{"formula": "Sn₅S₂Se₂Te", "sg": "R3m", "xc": "r2SCAN", "remark": "doubtful: the gap is so narrow that the bands may be inverted", "electron effective mass m* [m0]": 0.14}
{"formula": "Cs₂PdS₂", "sg": "Cmc2₁", "xc": "GW (G0W0@PBE)", "computed smallest direct gap [eV]": 2.472}
{"formula": "FeCo₇", "sg": "P6̄m2", "xc": "SevenNet-l3i5 (machine-learned potential)", "single-crystal elastic constant C44 [GPa]": 69.36, "ν_H": 0.234, "polycrystalline longitudinal elastic wave velocity v_l [km/s]": 4.809, "speed of sound (shear waves, polycrystal) [km/s]": 2.832, "Debye temperature Θ_D from the average sound velocity [K]": 422.5}
{"formula": "Eu₂Rh₂Al₈SiGe₃", "sg": "I4mm", "case": "at 8 GPa", "xc": "PBEsol", "mean density of states in a window of roughly ±0.4 eV centred on E_F [states/eV per atom]": 0.569, "maximum site-projected spin moment [Bohr magnetons]": 6.501}
{"formula": "FrKLuAgCl₆", "sg": "F4̄3m", "xc": "SCAN", "electron effective mass m* [m0]": 0.35}
{"formula": "MgMnCoPt", "sg": "P4̄3m", "xc": "HSE06", "mean density of states in a window of roughly ±0.4 eV centred on E_F [states/eV per atom]": 0.406, "spin polarisation of the electronic states near the Fermi level [%]": -39.48, "maximum site-projected spin moment [Bohr magnetons]": 3.919}
{"formula": "Zr₂WSi₂", "sg": "P4/mbm", "case": "ε_biax = +0.8% in the (001) plane", "xc": "r2SCAN", "ε_zz (z normal to the (001) plane) [%]": -0.685}
{"formula": "C₁₈H₁₀Cl₂O₂Se₂", "sg": "P2₁/c", "xc": "rVV10", "lowest optical phonon frequency at Γ (imaginary shown as negative) [cm-1]": 24.70}
{"formula": "TiSi2-type RuAl₂", "xc": "r2SCAN", "mean atomic volume [Å3/atom]": 13.7}
{"formula": "MnRh₅Cu₂", "sg": "I4/mmm", "case": "ε_biax = -0.8% in the (100) plane", "xc": "HSE06", "mean density of states in a window of roughly ±0.2 eV centred on E_F [states/eV per atom]": 0.640, "spin polarisation of the electronic states near the Fermi level [%]": 28.35, "maximum site-projected spin moment [Bohr magnetons]": 4.225}
{"formula": "Al₂BP₂As", "sg": "I4̄m2", "xc": "r2SCAN", "mean atomic volume [Å3/atom]": 18.1}
{"formula": "AgMn₂GaSe₄", "sg": "I4̄2m", "case": "keeping the AgZn₂GaSe₄ lattice", "xc": "r2SCAN", "maximum site-projected spin moment [Bohr magnetons]": 4.386}